{"compound": "originally bare β-Si3N4(10-10) where 2 N were replaced by 3 O at 3.0 per nm²", "system": "recoil ejection of Si from the surface, Si given momentum along the outward surface normal, 2 Si-N and 2 Si-O bonds to the rest of the surface, Δz = 0.88 Å below the highest atom, 1.32 nm² cell, 0 K", "method": "DFT-r2SCAN", "⟨d(Si-N)⟩ to the surface before the kick [Å]": 1.79, "⟨d(Si-O)⟩ to the surface before the kick [Å]": 1.67, "Bader charge on the kicked Si atom before the kick [e]": 3.09, "average net atomic charge (Bader) per N atom bonded to it before the recoil is applied [e]": -2.27, "average net atomic charge (Bader) per O atom bonded to it before the recoil is applied [e]": -1.58}